1. LaMgO$_6$SrTa (space group #7): r2SCAN+rVV10 density 6.97 g/cc, decomposition energy ΔE$_d$ (compound minus competing phases) -11 meV per atom, cohesive energy 6.81 eV atom⁻¹
2. Pd$_4$Si$_2$Sr (space group #136): r2SCAN density 7.96 g/cc, decomposition energy ΔE$_d$ (compound minus competing phases) 45 meV per atom, cohesive energy 4.64 eV atom⁻¹, DOS at E$_F$ 0.52 per eV per atom
3. N$_2$Pb$_3$Sr$_9$ (space group #164): r2SCAN density 5.37 g/cc, decomposition energy ΔE$_d$ (compound minus competing phases) -23 meV per atom, cohesive energy 3.21 eV atom⁻¹, DOS at E$_F$ 0.47 per eV per atom
4. Yb2(CN2)3 (space group R-3c): r2SCAN density 4.56 g/cc, decomposition energy ΔE$_d$ (compound minus competing phases) -36 meV per atom, cohesive energy 5.80 eV atom⁻¹
5. Ga2AlAsSe3 (space group Cm): r2SCAN density 4.62 g/cc, decomposition energy ΔE$_d$ (compound minus competing phases) 26 meV per atom, cohesive energy 3.53 eV atom⁻¹
6. defect chalcopyrite zinc thiogallate: r2SCAN density 3.77 g/cc, decomposition energy ΔE$_d$ (compound minus competing phases) -30 meV per atom, cohesive energy 3.60 eV atom⁻¹; vs experiment: density = 3.8 g/cm³ (defect chalcopyrite, structure uncertain)
7. As$_2$CrTi (space group #51): r2SCAN density 5.97 g/cc, decomposition energy ΔE$_d$ (compound minus competing phases) 25 meV per atom, cohesive energy 4.19 eV atom⁻¹, DOS at E$_F$ 0.43 per eV per atom
8. TmRu2 (space group P63/mmc): r2SCAN density 11.98 g/cc, decomposition energy ΔE$_d$ (compound minus competing phases) -97 meV per atom, DOS at E$_F$ 1.03 per eV per atom
9. CsNO3 (space group Pmmn): r2SCAN+rVV10 density 3.86 g/cc, decomposition energy ΔE$_d$ (compound minus competing phases) -148 meV per atom, cohesive energy 3.96 eV atom⁻¹; vs experiment: CsNO3 (P31): density = 3.7 g/cm³ (298 K)
10. CMn2Zn (space group P6_3/mmc, #194): r2SCAN density 6.80 g/cc, decomposition energy ΔE$_d$ (compound minus competing phases) 20 meV per atom, cohesive energy 3.97 eV atom⁻¹, DOS at E$_F$ 0.35 per eV per atom
11. Cu$_2$In$_2$MgS$_5$ (space group #20): vdW-DF-cx density 4.21 g/cc, decomposition energy ΔE$_d$ (compound minus competing phases) 25 meV per atom
12. Ti2V2C3 (space group C2/m): r2SCAN density 5.14 g/cc, decomposition energy ΔE$_d$ (compound minus competing phases) -8 meV per atom, cohesive energy 6.74 eV atom⁻¹, DOS at E$_F$ 0.38 per eV per atom